Simulation summary

PW6B95-D3(BJ)//ωB97X-D3(BJ) predicts that the gas-phase ligand exchange Ir(acac)(cod) + AlH3 → IrH(cod) + AlH2(acac) (acac: acetylacetonate, cod: 1,5-cyclooctadiene) (remark: not checked against measurements) has a reaction enthalpy at 298 K of -69.9 kJ/mol.
CCSD(T)//PBE0-D3(BJ) gives the gas-phase reaction Al(C2H5)I2 → AlI2 + C2H5 (remark: not checked against measurements) a reaction enthalpy at 298 K of 313.5 kJ/mol.